Simulation summary

We ran B3LYP-D4/C-PCM with 12 explicit outer waters on the neutral complex [In(C6H6NO6)(H2O)3] in water (capped octahedral, singlet, ligand bound by 1 amine N and 3 carboxyl O; ligand, in any protonation state: nitrilotriacetate) and found that its mean bond length from In to the ligand's carboxyl O is 2.197 Å, its mean bond length from In to the ligand's amine N is 2.447 Å, its mean bond length from In to water is 2.269 Å, its number of hydrogen bonds donated to the outer waters is 6 and its number of hydrogen bonds accepted from the outer waters is 7.

We ran B3LYP-D4/C-PCM with 12 explicit outer waters on aqueous [In(C2O4)2(H2O)2]⁻ (octahedral, singlet, ligand bound by 4 carboxyl O; ligand, in any protonation state: oxalate) and found that its mean bond length from In to the ligand's carboxyl O is 2.186 Å, its mean bond length from In to water is 2.192 Å, its number of hydrogen bonds donated to the outer waters is 4 and its number of hydrogen bonds accepted from the outer waters is 8.

When the [In(C7H5O3)(OH)(H2O)4]⁺ cation in water (octahedral, singlet, ligand bound by 1 carboxyl O, protonated at phenolic O; ligand, in any protonation state: salicylate) is calculated with B3LYP-D4/C-PCM with 12 explicit outer waters, the mean bond length from In to the ligand's carboxyl O is 2.198 Å, the mean bond length from In to hydroxide is 2.092 Å, the mean bond length from In to water is 2.217 Å, the number of hydrogen bonds donated to the outer waters is 7 and the number of hydrogen bonds accepted from the outer waters is 4.

We ran B3LYP-D4/C-PCM with 12 explicit outer waters on the [In(C2H4NO2)2(H2O)2]⁺ cation in water (octahedral, singlet, ligand bound by 2 amine N and 2 carboxyl O; ligand, in any protonation state: glycinate) and found that its mean bond length from In to the ligand's carboxyl O is 2.210 Å, its mean bond length from In to the ligand's amine N is 2.234 Å, its mean bond length from In to water is 2.236 Å, its number of hydrogen bonds donated to the outer waters is 7 and its number of hydrogen bonds accepted from the outer waters is 6.

We ran B3LYP-D4/C-PCM with 12 explicit outer waters on aqueous-phase [In(C7H5O2)(H2O)5]2+ (pentagonal bipyramidal, singlet, ligand bound by 2 carboxyl O; ligand, in any protonation state: benzoate) and found that its mean bond length from In to the ligand's carboxyl O is 2.345 Å, its mean bond length from In to water is 2.236 Å, its number of hydrogen bonds donated to the outer waters is 10 and its number of hydrogen bonds accepted from the outer waters is 5.

When aqueous [In(C2H4NO2)(H2O)4]²⁺ (octahedral, singlet, ligand bound by 1 amine N and 1 carboxyl O; ligand, in any protonation state: glycinate) is calculated with B3LYP-D4/C-PCM with 12 explicit outer waters, the mean bond length from In to the ligand's carboxyl O is 2.182 Å, the mean bond length from In to the ligand's amine N is 2.250 Å, the mean bond length from In to water is 2.205 Å, the number of hydrogen bonds donated to the outer waters is 9 and the number of hydrogen bonds accepted from the outer waters is 1.